Task: estimate the PBEsol result for Fe2Ni7 (P-62m).
Answer: a-axis length 6.747 angstrom and c lattice constant 2.429 angstrom

Q: What does PBEsol give for a substitutional dysprosium impurity at the yttrium site in rhombohedral Ir1 O12 Y6 (R-3, No. 148) (sublattice concentration 1/12)?
A: The a-axis length is 9.700 angstrom, the c lattice constant is 9.244 angstrom, the average of the 7 shortest interatomic distances from the doping site is 2.294 angstrom and the atomic volume change ΔΩ/Ω_0 is -0.402 %.

Task: estimate the r²SCAN result for a substitutional cadmium impurity at the antimony site in rhombohedral Mn2 Pd4 Sb1 Sn1 (R-3m, No. 166) (sublattice concentration 1/4).
Answer: a-axis length 4.524 angstrom, c lattice constant 22.18 angstrom, average of the 8 shortest interatomic distances from the doping site 2.807 angstrom and atomic volume change ΔΩ/Ω_0 -0.603 %

Q: What does HSE06 give for monoclinic F2 K2 O5 P2 (C2/c, No. 15)?
A: The a-axis length is 12.96 angstrom, the unit cell dimension b is 7.788 angstrom and the c lattice constant is 7.297 angstrom.

Task: estimate the HSE06 result for a substitutional molybdenum impurity at the magnesium site (site 2 of 3) in wadsleyite (dimagnesium silicate) (sublattice concentration 1/16).
Answer: a-axis length 5.761 angstrom, unit cell dimension b 11.41 angstrom, c lattice constant 8.278 angstrom, average of the 6 shortest interatomic distances from the doping site 2.177 angstrom and atomic volume change ΔΩ/Ω_0 1.128 %

Task: estimate the PBEsol result for a substitutional platinum impurity at the cobalt site (site 2 of 6) in trigonal Co6 Pd1 (P-3m1, No. 164) (2.08% Pt-doped).
Answer: a-axis length 2.528 angstrom, c lattice constant 28.35 angstrom, average of the 12 shortest interatomic distances from the doping site 2.566 angstrom and atomic volume change ΔΩ/Ω_0 0.848 %

Task: estimate the HSE06 result for a substitutional antimony impurity at the selenium site in tetragonal Se4 Sr5 Te1 (I4/m, No. 87) (sublattice concentration 1/16).
Answer: a-axis length 10.09 angstrom, c lattice constant 6.403 angstrom, average of the 6 shortest interatomic distances from the doping site 3.297 angstrom and atomic volume change ΔΩ/Ω_0 1.240 %

Task: estimate the PBEsol result for monoclinic Pb5 Se7 Sn2 (C2/m, No. 12).
Answer: a-axis length 13.55 angstrom, unit cell dimension b 6.061 angstrom, c lattice constant 9.585 angstrom, crystallographic density D_x 7.781 g/cc, average nearest-neighbor distance ⟨d_NN⟩ 3.001 angstrom and angle β between the conventional lattice vectors a and c 98.15 degrees

Task: estimate the r²SCAN result for orthorhombic Al3 Pt1 Ta1 Ti1 (Amm2, No. 38).
Answer: a-axis length 3.888 angstrom, unit cell dimension b 3.876 angstrom, c lattice constant 12.41 angstrom, crystallographic density D_x 8.964 g/cc, average nearest-neighbor distance ⟨d_NN⟩ 2.745 angstrom and shortest interatomic distance 2.745 angstrom

Q: What does HSE06 give for a substitutional aluminum impurity at the gallium site in tetragonal Ga2 Se2 Te1 (I41md, No. 109) (25% Al-doped)?
A: The a-axis length is 7.342 angstrom, the c lattice constant is 10.87 angstrom, the average of the 4 shortest interatomic distances from the doping site is 2.466 angstrom and the atomic volume change ΔΩ/Ω_0 is -0.315 %.

Task: estimate the r²SCAN result for a substitutional tantalum impurity at the lanthanum site in rhombohedral Fe1 La2 Li1 O6 (R-3, No. 148) (sublattice concentration 1/8) (remark: not the ground state).
Answer: a-axis length 5.464 angstrom, c lattice constant 13.18 angstrom, average of the 9 shortest interatomic distances from the doping site 2.361 angstrom and atomic volume change ΔΩ/Ω_0 1.320 %

Task: estimate the r²SCAN result for a substitutional gallium impurity at the indium site (site 6 of 7) in rhombohedral As2 In7 P2 Sb3 (R3m, No. 160) (14.3% Ga-doped).
Answer: a-axis length 4.370 angstrom, c lattice constant 75.13 angstrom, average of the 4 shortest interatomic distances from the doping site 2.595 angstrom and atomic volume change ΔΩ/Ω_0 -2.957 %

Q: What does r²SCAN give for Ta substituting for Y (next to 2 Cu, 3 S and 1 Se) in Y4CuSeS2 (P2/m) (1 in 16)?
A: The a-axis length is 6.918 angstrom, the unit cell dimension b is 3.883 angstrom, the c lattice constant is 6.900 angstrom, the average of the 6 shortest interatomic distances from the doping site is 2.647 angstrom and the atomic volume change ΔΩ/Ω_0 is -1.869 %.

Q: What does HSE06+D3 give for a substitutional hafnium impurity at the tin site in 1T-stannic selenide (P-3m1, No. 164) (5.56% Hf-doped)?
A: The a-axis length is 3.813 angstrom, the c lattice constant is 6.338 angstrom, the average of the 6 shortest interatomic distances from the doping site is 2.687 angstrom and the atomic volume change ΔΩ/Ω_0 is -0.029 %.

Q: What does r²SCAN give for a 2D slab of Mo1 Se4 Ta1?
A: The a-axis length is 3.398 angstrom, the unit cell dimension b is 11.74 angstrom and the separation of the outermost nuclei along the surface normal is 3.398 angstrom.

Task: estimate the r²SCAN result for Pt substituting for Si in TaSi2 (P3212) (1 in 18).
Answer: a-axis length 4.791 angstrom, c lattice constant 6.610 angstrom, average of the 14 shortest interatomic distances from the doping site 2.857 angstrom and atomic volume change ΔΩ/Ω_0 1.380 %

Q: What does r²SCAN give for triclinic Ag10 Ba1 Zn2 (P-1, No. 2)?
A: The a-axis length is 5.401 angstrom, the unit cell dimension b is 7.062 angstrom and the c lattice constant is 7.532 angstrom.

Q: What does PBEsol give for a (100) film of Ti5Sn (about 8 Å thick)?
A: The a-axis length is 3.974 angstrom, the unit cell dimension b is 12.98 angstrom, the average nearest-neighbor distance ⟨d_NN⟩ is 2.741 angstrom and the separation of the outermost nuclei along the surface normal is 6.457 angstrom.

Task: estimate the r²SCAN result for a substitutional indium impurity at the mercury site in stannite-type Cu2HgGeS4 (sublattice concentration 1/4).
Answer: a-axis length 5.548 angstrom, c lattice constant 10.43 angstrom, average of the 4 shortest interatomic distances from the doping site 2.541 angstrom and atomic volume change ΔΩ/Ω_0 0.870 %

Task: estimate the r²SCAN result for monoclinic As1 Ga4 N3 (Pm, No. 6).
Answer: a-axis length 5.534 angstrom, unit cell dimension b 3.374 angstrom and c lattice constant 5.905 angstrom

Q: What does r²SCAN give for Sn substituting for Ag (3-fold site) in Ag4TeO4S (P213) (1 in 16)?
A: The a-axis length is 8.862 angstrom, the average of the 3 shortest interatomic distances from the doping site is 2.174 angstrom and the atomic volume change ΔΩ/Ω_0 is 4.208 %.

Task: estimate the r²SCAN result for a substitutional carbon impurity at the nitrogen site (site 2 of 2) in rhombohedral As1 In4 N2 P1 (R3m, No. 160) (sublattice concentration 1/8).
Answer: a-axis length 3.846 angstrom, c lattice constant 39.13 angstrom, average of the 4 shortest interatomic distances from the doping site 2.237 angstrom and atomic volume change ΔΩ/Ω_0 0.158 %

Task: estimate the r²SCAN result for a substitutional nickel impurity at the copper site in L12 AuCu3 (Pm-3m, No. 221) (sublattice concentration 1/24).
Answer: a-axis length 3.732 angstrom, average of the 12 shortest interatomic distances from the doping site 2.625 angstrom and atomic volume change ΔΩ/Ω_0 -0.409 %

Task: estimate the PBEsol result for Sr substituting for Y in KYIn2Cl6 (R3) (1 in 4).
Answer: a-axis length 7.621 angstrom, c lattice constant 19.12 angstrom, average of the 6 shortest interatomic distances from the doping site 2.879 angstrom and atomic volume change ΔΩ/Ω_0 -0.013 %

Q: What does r²SCAN give for a substitutional rhenium impurity at the tellurium site in α-tellurium(IV) oxide (P41212, No. 92) (sublattice concentration 1/8)?
A: The a-axis length is 4.916 angstrom, the c lattice constant is 7.201 angstrom, the average of the 4 shortest interatomic distances from the doping site is 1.998 angstrom and the atomic volume change ΔΩ/Ω_0 is -3.705 %.

Task: estimate the r²SCAN result for N substituting for B in Mg2TiIr5B2 (P4/mbm) (1 in 8).
Answer: a-axis length 9.473 angstrom, c lattice constant 2.939 angstrom, average of the 6 shortest interatomic distances from the doping site 2.170 angstrom and atomic volume change ΔΩ/Ω_0 0.058 %

Task: estimate the r²SCAN result for D0c Pt3Al.
Answer: a-axis length 5.471 angstrom and c lattice constant 7.883 angstrom

Task: estimate the r2SCAN+D3(BJ) result for orthorhombic Ga2 S1 Se1 (Imm2, No. 44).
Answer: a-axis length 3.666 angstrom, unit cell dimension b 31.70 angstrom, c lattice constant 6.344 angstrom, crystallographic density D_x 4.512 g/cc, average nearest-neighbor distance ⟨d_NN⟩ 2.362 angstrom and average spacing between neighboring layers 7.926 angstrom

Q: What does r²SCAN give for a substitutional aluminum impurity at the silicon site (next to 9 Si, 4 Ti and 1 W) in orthorhombic Si8 Ti3 W1 (C222, No. 21) (sublattice concentration 1/16)?
A: The a-axis length is 8.196 angstrom, the unit cell dimension b is 8.539 angstrom, the c lattice constant is 4.754 angstrom, the average of the 14 shortest interatomic distances from the doping site is 2.813 angstrom and the atomic volume change ΔΩ/Ω_0 is 0.848 %.

Task: estimate the r2SCAN+D3(BJ) result for NbMo2SSe5 (Cm).
Answer: a-axis length 17.38 angstrom, unit cell dimension b 3.346 angstrom, c lattice constant 6.607 angstrom, crystallographic density D_x 6.429 g/cc, average nearest-neighbor distance ⟨d_NN⟩ 2.494 angstrom and angle β between the conventional lattice vectors a and c 106.9 degrees

Task: estimate the r²SCAN result for tetragonal O4 Ti3 (I4/mmm, No. 139).
Answer: a-axis length 4.125 angstrom and c lattice constant 8.156 angstrom

Experiment gives Bi2Te3 (R-3m) a density of 7.7 g/cm³ (300 K).
Task: estimate the r2SCAN+D3(BJ) result for monoclinic dibismuth tritelluride (Cm, No. 8).
Answer: a-axis length 7.568 angstrom, unit cell dimension b 4.374 angstrom, c lattice constant 10.98 angstrom, crystallographic density D_x 7.516 g/cc, average nearest-neighbor distance ⟨d_NN⟩ 3.094 angstrom and average distance between Te and its 3 nearest neighbours 3.125 angstrom